Calculated properties

InGaZnO4 in non-crystalline form, reaction Zn-O + HF → Zn-F + H-O of one molecule with one Zn-O bond, one site picked for a low TS, d(Zn–O) = 2.05 Å, CN(attacked Zn) = 4 O, CN(leaving O) = 2 Ga + 2 Zn, angles to the bond at O = 99°, 113°, 126° / PBE0-D3(BJ) on r2SCAN+rVV10 geometries (remark: a learned potential made the glass; the molecule falls apart with no barrier) / calculated gap of the cell at Γ (in the product): 3.33 eV
silicon-rich a-SiN:H ([H] = 13 at.%, cell composition Si52N56H16), reaction Si-N + H2 → Si-H + H-N of one molecule with one Si-N bond, one bond chosen as representative, 1.71 Å long, coordination 4 N at the attacked Si and 3 Si at the leaving N, angles to the bond at that N 105° and 117° / PBE0-D3(BJ) on r2SCAN+rVV10 geometries (remark: the glass is a bond-switching model) / calculated gap of the cell at Γ (before the molecule comes): 3.99 eV / calculated gap of the cell at Γ (with the molecule beside it, before it reacts): 4.00 eV
amorphous porous organosilicate (SiCOH) with a 2:3 molar ratio of methyl groups to silicon (Si27C18O45H54 structural model), reaction Si-O + H2O → Si-OH + H-O of one molecule with one Si-O bond, for cleavage of one 1.61 Å bond selected for a low transition-state energy, where the attacked Si has 4 O neighbors and the departing O has 2 Si neighbors, with an Si–O–Si angle of 148° / PBE0-D3(BJ) on r2SCAN+rVV10 geometries (remark: the glass is a bond-switching model) / calculated gap of the cell at Γ (before the molecule comes): 7.77 eV / calculated gap of the cell at Γ (with the molecule beside it, before it reacts): 7.24 eV / calculated gap of the cell at Γ (at the transition state): 7.67 eV / calculated gap of the cell at Γ (in the product): 7.77 eV
amorphous Ta2O5, reaction Ta-O + H2 → Ta-H + H-O of one molecule with one Ta-O bond, at one 1.95 Å bond picked as typical, with the attacked Ta bonded to 6 O, and the leaving O to 2 Ta at an angle of 145° to the bond / PBE0-D3(BJ) on r2SCAN+rVV10 geometries (remark: a learned potential made the glass; reducing the cations instead may be far more favourable; the attacked bond doesn't fully break; a higher saddle may lie on the way; the search may have missed a lower form) / calculated gap of the cell at Γ (at the transition state): 4.78 eV
Si44N62H26 supercell representing amorphous SiN:H with 20 at% H, reaction Si-N + H2 → Si-H + H-N of one molecule with one Si-N bond, one bond chosen as representative, 1.71 Å long, coordination 4 N at the attacked Si and 3 Si at the leaving N, angles to the bond at that N 117° and 126° / PBE0-D3(BJ) on r2SCAN+rVV10 geometries (remark: the glass is a bond-switching model; the attacked bond doesn't fully break) / calculated gap of the cell at Γ (at the transition state): 5.55 eV / calculated gap of the cell at Γ (in the product): 5.64 eV
a-SiCN:H with 39 at.% H (modeled as Si36N22C28H54), reaction Si-H + H2 → Si-H + H2 of one molecule with one Si-H bond, at one 1.49 Å Si–H bond selected for a low transition-state energy, attacked Si coordinated by 1 H, 2 N and 1 C, leaving H by 1 Si / PBE0-D3(BJ) on r2SCAN+rVV10 geometries (remark: the glass is a bond-switching model) / calculated gap of the cell at Γ (before the molecule comes): 5.49 eV / calculated gap of the cell at Γ (with the molecule beside it, before it reacts): 5.59 eV / calculated gap of the cell at Γ (at the transition state): 4.18 eV / calculated gap of the cell at Γ (in the product): 5.49 eV
amorphous SiOCN with 11 at.% H (Si40O40N18C10H14 model), reaction Si-N + H2 → Si-H + H-N of one molecule with one Si-N bond, one typical scissile bond of 1.73 Å, first coordination shell of the attacked Si: 2 O, 1 N, 1 C, of the leaving N: 3 Si at 116° and 118° from the bond / r2SCAN+rVV10 (remark: the glass is a bond-switching model) / calculated gap of the cell at Γ (before the molecule comes): 4.68 eV / calculated gap of the cell at Γ (with the molecule beside it, before it reacts): 4.71 eV
Al2SiO5 in non-crystalline form, reaction Si-O + HF → Si-F + H-O of one molecule with one Si-O bond, at one 1.57 Å bond chosen for a low-energy saddle point, where the Si under attack has 4 O neighbours and the leaving O has 1 Si and 1 Al, its other bond lying at 121° to this one / PBE0-D3(BJ) on r2SCAN+rVV10 geometries (remark: a learned potential made the glass) / calculated gap of the cell at Γ (before the molecule comes): 6.62 eV / calculated gap of the cell at Γ (with the molecule beside it, before it reacts): 6.63 eV